{"compound": "Co5MnHf6", "space_group": "Cmmm, #65", "method": "r2SCAN", "mean Hf Bader volume [Å3]": 14.1, "mean Mn Bader volume [Å3]": 17.3, "mean Co Bader volume [Å3]": 17.6}
{"compound": "Cr3AlC2", "space_group": "P63/mmc", "method": "r2SCAN", "mean Cr Bader volume [Å3]": 9.8, "mean Al Bader volume [Å3]": 16.0, "mean C Bader volume [Å3]": 10.0}
{"compound": "TaGdO4", "space_group": "I41/a, #88", "method": "r2SCAN", "mean Gd Bader volume [Å3]": 13.7, "mean Ta Bader volume [Å3]": 10.0, "mean O Bader volume [Å3]": 13.2}
{"compound": "MgCrVP2O10H2", "space_group": "P-1, #2", "method": "r2SCAN+U", "mean Mg Bader volume [Å3]": 4.6, "mean Cr Bader volume [Å3]": 7.7, "mean V Bader volume [Å3]": 8.1, "mean H Bader volume [Å3]": 1.8, "mean P Bader volume [Å3]": 2.7, "mean O Bader volume [Å3]": 14.6}
{"compound": "Y2EuF8", "space_group": "Cm, #8", "method": "r2SCAN", "mean Eu Bader volume [Å3]": 18.1, "mean Y Bader volume [Å3]": 11.6, "mean F Bader volume [Å3]": 13.1}
{"compound": "RuY3", "space_group": "Pnma, #62", "method": "r2SCAN", "mean Y Bader volume [Å3]": 22.5, "mean Ru Bader volume [Å3]": 40.0}
{"compound": "CuBiP2Se6", "space_group": "P-31c, #163", "method": "r2SCAN+rVV10", "mean Bi Bader volume [Å3]": 23.8, "mean Cu Bader volume [Å3]": 13.4, "mean P Bader volume [Å3]": 15.2, "mean Se Bader volume [Å3]": 29.8}
{"compound": "Rh3V", "space_group": "Pmmn, #59", "method": "r2SCAN", "mean V Bader volume [Å3]": 9.1, "mean Rh Bader volume [Å3]": 14.9}
{"compound": "La4Ir", "space_group": "I41/amd", "method": "r2SCAN", "mean La Bader volume [Å3]": 35.5, "mean Ir Bader volume [Å3]": 34.4}
{"compound": "Cu3PbLi4F12", "space_group": "Im-3, #204", "method": "r2SCAN+U", "mean Li Bader volume [Å3]": 2.8, "mean Pb Bader volume [Å3]": 17.9, "mean Cu Bader volume [Å3]": 9.9, "mean F Bader volume [Å3]": 12.3}
{"compound": "BiSn3As4", "space_group": "Cmmm, #65", "method": "r2SCAN+rVV10", "mean Sn Bader volume [Å3]": 22.0, "mean Bi Bader volume [Å3]": 25.3, "mean As Bader volume [Å3]": 25.7}
{"compound": "Ga2PdSrSi", "space_group": "Imm2, #44", "method": "r2SCAN", "mean Sr Bader volume [Å3]": 18.0, "mean Pd Bader volume [Å3]": 21.8, "mean Ga Bader volume [Å3]": 18.4, "mean Si Bader volume [Å3]": 20.3}